[PBE] HfNbTi2O8 (C222): calculated VBM–CBM gap = 0.00 eV
[PBEsol] 2H-AlP, at 2 GPa: ΔV/V0 = -2.176 %
[HSE06] GaP, two-dimensional crystal, using the GaAs cell parameters: calculated VBM–CBM gap = 0.97 eV
[PBE] TaSbO₅ (I4mm), at 1.5 GPa: unit-cell parameter a = 5.314 Å, lattice parameter c = 9.209 Å, ρ_calc = 4.888 g cm⁻³, mean NN distance = 1.901 Å, shortest Ta–neighbor distance in the first coordination shell = 1.860 Å, largest Ta–ligand distance in the first coordination shell = 1.930 Å